First-principles data

Within PBEsol, NaCu2P2 (space group I4/mmm, #139) is found to have a ρ(300 K) for 8 nm × 8 nm wire of 25.8 μΩ-cm. Within PBEsol, Sr2Cu2Cl (space group P-6m2, #187) is found to have a ρ(300 K) for 8 nm × 8 nm wire of 20.9 μΩ-cm. Th3C2N (space group P-3m1, #164) was studied in PBEsol, where its ρ(300 K) for 8 nm × 8 nm wire equals 61.2 μΩ-cm. LuRhAl5 (space group P4/mmm) was studied in PBEsol, where its ρ(300 K) for 8 nm × 8 nm wire equals 20.9 μΩ-cm. Within PBEsol, KZn4SnAs2 (space group P-6m2, #187) is found to have a ρ(300 K) for 8 nm × 8 nm wire of 52.9 μΩ-cm. GaHf2GeTe2 (space group P-4m2, #115) was studied in PBEsol, where its ρ(300 K) for 8 nm × 8 nm wire equals 43.5 μΩ-cm. Within PBEsol, LiAgB2 (space group R3m, #160) is found to have a ρ(300 K) for 8 nm × 8 nm wire of 28.7 μΩ-cm. LuGe (space group Cmcm, #63) was studied in PBEsol, where its ρ(300 K) for 8 nm × 8 nm wire equals 16.5 μΩ-cm. Within PBEsol, Sr3Rh4Sn4 (space group I-43m, #217) is found to have a ρ(300 K) for 8 nm × 8 nm wire of 107.0 μΩ-cm. YRhGa2 (space group Cmcm, #63) was studied in PBEsol, where its ρ(300 K) for 8 nm × 8 nm wire equals 57.1 μΩ-cm. LaNiZnSi2 (space group I-4m2, #119) was studied in PBEsol, where its ρ(300 K) for 8 nm × 8 nm wire equals 41.3 μΩ-cm. BaAcSb (space group I4/mmm) was studied in PBEsol, where its ρ(300 K) for 8 nm × 8 nm wire equals 91.4 μΩ-cm. SrRh2B2 (space group I4/mmm, #139) was studied in PBEsol, where its ρ(300 K) for 8 nm × 8 nm wire equals 47.0 μΩ-cm. Within PBEsol, NaTaB4 (space group P6/mmm, #191) is found to have a ρ(300 K) for 8 nm × 8 nm wire of 32.8 μΩ-cm. LuRu (space group Pm-3m) was studied in PBEsol, where its ρ(300 K) for 8 nm × 8 nm wire equals 15.2 μΩ-cm. NiAs-type PdSb was studied in PBEsol, where its ρ(300 K) for 8 nm × 8 nm wire equals 27.5 μΩ-cm. Within PBEsol, ThPa3Co4Sn4 (space group I-42m, #121) is found to have a ρ(300 K) for 8 nm × 8 nm wire of 206.7 μΩ-cm. Within PBEsol, LiPt3Sn2 (space group P6/mmm, #191) is found to have a ρ(300 K) for 8 nm × 8 nm wire of 8.2 μΩ-cm. Within PBEsol, YbGa (space group Pm-3m) is found to have a ρ(300 K) for 8 nm × 8 nm wire of 28.0 μΩ-cm. La3Al (space group Pm-3m) was studied in PBEsol, where its ρ(300 K) for 8 nm × 8 nm wire equals 99.5 μΩ-cm. Within PBEsol, LiIr3CuZn (space group P-6, #174) is found to have a ρ(300 K) for 8 nm × 8 nm wire of 23.2 μΩ-cm. Within PBEsol, A15 Zr3Sn is found to have a ρ(300 K) for 8 nm × 8 nm wire of 95.7 μΩ-cm. Y2ZnSi3 (space group P-6m2) was studied in PBEsol, where its ρ(300 K) for 8 nm × 8 nm wire equals 38.4 μΩ-cm. Within PBEsol, YbRu2As2 (space group I4/mmm, #139) is found to have a ρ(300 K) for 8 nm × 8 nm wire of 23.8 μΩ-cm.